* 3C-SiC (F-43m, #216), Cu(Si), 3C polytype, charge 0, spin 3/2, about Td symmetry, nucleus: C with 3 Si at 1.86 Å and 1 Cu at 2.01 Å, 2.01 Å from the atom with the most spin, mean of 4 alike: DFT-HSE06 A_iso(¹³C) 21.1 MHz, dipolar part of the ¹³C hyperfine interaction, (A∥ − A_iso)/2 11.8 MHz, site spin magnetisation (Voronoi-cell integration) 0.410 electrons, s contribution to the site's PAW-sphere spin magnetisation 0.016 electrons, p-projected spin magnetization within the atom's PAW sphere 0.221 electrons
* cubic diamond (C), O(C)-Al(C) pair, charge -2, spin 1/2, about C1 symmetry, nucleus: C with 4 C at 1.48 to 1.56 Å, 1.48 Å from the atom with the most spin: DD-PBE0 on HSE06 geometries A_iso(¹³C) -22.1 MHz, dipolar part of the ¹³C hyperfine interaction, (A∥ − A_iso)/2 1.62 MHz, site spin magnetisation (Voronoi-cell integration) 0.004 electrons